Computed values

As0.067Ga0.933P (space group F-43m, No. 216), random substitutional alloy by r2SCAN -> average volume per atom 20 Å^3/atom
monoclinic Cl7 N1 P1 Ta1 (space group P21/c, No. 14) by r2SCAN+rVV10 -> formation energy -1.3 eV atom⁻¹
tetragonal strontium trisulfide (space group P-421m, No. 113), P_S defect, growth environment most conducive to this defect, lattice site 2c (0, 0.5, 0.19) by r2SCAN with HSE06 band edges (remark: further charges may be stable) -> defect formation energy at the valence band maximum (q = 0) 2.05 eV, defect formation energy at the valence band maximum (q = -1) 3.14 eV
orthorhombic As1 O6 Y3 (space group Cmc21, No. 36), (110)-oriented surface, O-terminated, with As beneath, from the bulk band edges by HSE06 -> ionization energy 5.1 eV
orthorhombic indium monosulfide (space group Pnnm, No. 58), V_S defect by DD-RSH-CAM -> trap level E_t − E_v (+2/0) 1.32 eV, trap depth E_c − E_t (+2/0) 1.08 eV, trap level E_t − E_v (0/-1) 1.91 eV, trap depth E_c − E_t (0/-1) 0.50 eV, trap level E_t − E_v (-1/-2) 2.09 eV, trap depth E_c − E_t (-1/-2) 0.32 eV
BaDy2NiO5 (space group Immm), (100) surface, ending in BaDy2NiO5 over BaDy2NiO5, from the bulk band edges by r2SCAN+U (remark: 4f levels left out) -> ionization energy 4.0 eV
rhombohedral Ge1 Sn3 Te4 (space group R3m, No. 160), neutral V_Te defect, 9b site (0.16, 0.84, 0.52), under Te-rich conditions by r2SCAN+rVV10 -> change in net magnetic moment 0.0 μB
MgIn2N2 (space group R-3m), (10-11) surface, ending in In over N by r2SCAN -> change in distance of the outermost In atoms from the slab midplane on relaxation 0.38 Å
orthorhombic Cd3 S2 Se1 (space group Fdd2, No. 43), F_Se defect, growth conditions most conducive to defect formation by r2SCAN+rVV10 with HSE06 band edges (remark: further charges may be stable) -> defect formation energy at the valence band maximum (q = +1) -0.41 eV, defect formation energy at the valence band maximum (q = -1) 3.30 eV
CaGe2O5 (space group P-1), (110) surface, ending in 2 O over O, from the bulk band edges by HSE06 -> ionization energy 8.0 eV
wadsleyite (magnesium orthosilicate) (space group Imma, No. 74), (120)-oriented surface, terminated by 2 O (out of Mg4O8), with Si, Mg4O6 (out of Mg4O8) and Si beneath by r2SCAN -> height of occupied surface states above the valence-band maximum (VBM) 0.67 eV, bulk CBM minus lowest unoccupied surface-state energy 1.02 eV, half the trace of the surface stress tensor (tensile positive) 1.0 N/m
RhGeTe3 (space group R-3), interstitial H, in the growth that favours it most by r2SCAN+rVV10 with HSE06 band edges -> defect formation energy at the valence band maximum (q = +1) 1.35 eV, defect formation energy at the valence band maximum (q = 0) 1.69 eV, defect formation energy at the valence band maximum (q = -1) 2.12 eV
orthorhombic Cd2 O3 Zn1 (space group Imm2, No. 44), self-trapped hole (STH) by r2SCAN (remark: no self-trapped carrier was found) -> energy gain of the trapped state over the delocalized state 0.00 eV
zinc-blende ZnSe, diffusion of interstitial P, charge state +1 by r2SCAN -> 3D migration barrier 0.73 eV
CrO2 (space group Pnma), neutral O vacancy, site 4c at 0.46 0.25 0.3, O-rich by r2SCAN+U -> formation energy E_f 1.6 eV
beta-thallium tellurite, V_O defect, lattice site 4e (0.41, 0.7, 0.3), growth environment where the defect forms most readily by r2SCAN+rVV10 with HSE06 band edges (remark: further charges may be stable) -> defect formation energy at the valence band maximum (q = +2) -1.97 eV, defect formation energy at the valence band maximum (q = +1) -0.14 eV, defect formation energy at the valence band maximum (q = 0) 1.00 eV